Computed values

Calculations on RaAs2O6 (P-31m) (+1.6% uniaxial strain along [1-100]) with SOGGA yield an electron effective mass m* of 0.40 m0.